Calculated properties

Q: What does r²SCAN+rVV10 give for a shorted thin-film capacitor of wurtzite-structured Al0.67Sc0.33N(0001) with Ti-terminated TiN(111) as top and bottom electrodes (8 cation planes thick, ordered alloy with zigzag chains of the rarer cation, rock-salt TiN strained to fit the film, abrupt single-domain model, with Mo in place of the metal of the electrode's first plane at its top interface, polarized toward the top interface, at the interface that the polarization points away from) (remark: not checked against measurements; the electrode is strained by up to 5.6%)?
A: The areal density of contacts from the film's Sc to the electrode's Ti is 14.5 per nm², the shortest length of contacts from the film's Sc to the electrode's Ti is 2.69 Å and the mean length of contacts from the film's Sc to the electrode's Ti is 3.18 Å.

Q: What does r²SCAN+rVV10 give for a shorted capacitor of wurtzite Al0.67Sc0.33N (0001) on Pt(111) and under Ti(0001) (8 cation planes thick, ordered alloy with zigzag chains of the rarer cation, fcc Pt and hcp Ti strained to fit the film, single domain, polarized toward the top interface, at the interface that the polarization points toward) (remark: not checked against measurements; an electrode reconstructed; an interface reacted)?
A: The areal density of contacts from the film's Sc to the electrode's Ti is 25.3 per nm², the shortest length of contacts from the film's Sc to the electrode's Ti is 2.92 Å and the mean length of contacts from the film's Sc to the electrode's Ti is 3.23 Å.